At the r2SCAN+rVV10 level, CoAsO<sub>4</sub> (C2/m, No. 12) (-1.2% biaxial strain in the (100) plane) shows a volume of 10.0 Å³ per atom. According to r2SCAN, HfZrNi4Cu6 (Immm) has a volume of 13.0 Å³ per atom. According to r2SCAN+D3(BJ), Ag<sub>2</sub>HfI<sub>6</sub> (R-3, No. 148) has a volume of 35.2 Å³ per atom. At the PBEsol level, Zr<sub>3</sub>Pt<sub>2</sub>RhZn<sub>3</sub> (P-62m, No. 189) shows a volume of 16.7 Å³ per atom.